Compound & Case & Theory & Remark & Result \\
\hline
Ag segregant at the Ta-terminated Cu(111)/WC-type TaN(0001) coincidence interface & most stable interstitial site that displaces no host atom, one solute atom per 0.66 nm², matched at 4:3 surface cells, rotated by 30°, TaN strained by -0.6% and -0.6% & r2SCAN & not checked against measurements; an idealized interface, with no sites tried inside the TaN & segregation energy from a substitutional site in bulk Cu (negative if bound) 1.36 eV \\
Si impurity at the fcc-Cu Σ13(431)[-111] STGB & 1 solute atom per 0.98 nm² & r2SCAN & this method missed its lab check & segregation energy from a substitutional site in bulk Cu (negative if bound) (most stable site) -0.36 eV \\
As at the Cu(111)/β-Si$_{3}$N$_{4}$(0001) coincidence interface & A = 0.50 nm² per solute, coincidence lattice of 9:1 surface meshes, azimuthal rotation 0°, Si$_{3}$N$_{4}$ strained by -0.3% and -0.3% & PBEsol & not checked against measurements; an idealized interface, with no sites tried inside the Si3N4 & segregation energy from a substitutional site in bulk Cu (negative if bound) (most stable site) -0.50 eV \\
Li at the coincidence interface of Cu(111) with Ru(0001) & one solute atom per 0.72 nm², matched at 13:12 surface cells, rotated by 16.1°, Ru strained by -2.7% and -2.7% & r2SCAN & not checked against measurements; an idealized interface, with no sites tried inside the Ru & segregation energy from a substitutional site in bulk Cu (negative if bound) (most stable site) -0.15 eV \\
P at the Cu(111)/bilayer graphene coincidence interface & most open Cu lattice site, one substitutional solute per 0.66 nm² of interface, 12:13 surface-cell coincidence, 16.1° rotation between lattices, graphene strain -1.5% / -1.5% & r2SCAN+rVV10 & not checked against measurements; an idealized interface, with no sites tried inside the graphene & segregation energy from a substitutional site in bulk Cu (negative if bound) -1.00 eV \\
Ar at the coincidence interface of Cu(111) with bcc Ta(110) & substitutional solute on the most compressed Cu site, one solute atom per 0.78 nm² of interface, 14:10 surface-cell coincidence, in-plane rotation of 10.2°, in-plane strains of 3.1% and -2.7% in Ta & r2SCAN & not checked against measurements; an idealized interface, with no sites tried inside the Ta & segregation energy from a substitutional site in bulk Cu (negative if bound) 0.11 eV \\